Simulation summary

| crystal | system | functional | remark | ¹⁷O quadrupole coupling C_Q (eQV_zz/h) [MHz] |
|---|---|---|---|---|
| low-density non-crystalline InGaZnO4 (mass density 4.75 g/cm³) | O atom (bonded to 4 In at 2.08 to 2.56 Å), undefected host, quenched structure no. 1 | LAK on r2SCAN geometries | such values missed their lab check; a learned potential made the glass | 1.77 |